antiperovskite Li3OBr (space group Pm-3m), neutral interstitial Li (Li_i), 40-atom supercell, elemental reference states by DFT-PBEsol -> formation enthalpy 3.16 eV
β-PbO, 2D slab, 1L nanosheet by HSEsol -> ionization potential 5.49 eV
tetragonal SrPbTi2O6 (space group P4mm), Ti-site Bi (Bi_Ti) (site 2 of 2), 25% Bi doping by DFT-r2SCAN -> net magnetic moment of the simulation cell (spin only) 0.969 μB, largest local spin magnetic moment μ_spin 0.204 μB
TaNbSeSTe2, 2D slab by DFT-PBE -> heat of formation -0.69 eV per atom
rhombohedral ScAlN2 (11-20) surface (space group R-3m), 9.1 Å thick film by DFT-PBEsol -> mean nearest-neighbor separation 1.993 Å, slab thickness d between the centres of the outermost atoms 7.675 Å, minimum atomic pair distance r_min 1.914 Å
cubic TaMoCo4 (space group F-43m), neutral Co monovacancy (V_Co), simulation box of 24 atoms by DFT-PBEsol (remark: doubtful) -> largest host-atom relaxation distance 0.100 Å
Al2TaNbO8 (space group Cmmm) by DFT-PBE (remark: doubtful: it includes the strain energy of another functional's geometry) -> E_mix (ref. AlNbO4 and AlTaO4, both Cmmm) 0.012 meV per atom
monoclinic HfSSe (space group P21/m), 2D slab, 2-layer slab by optB88-vdW -> electron affinity 5.27 eV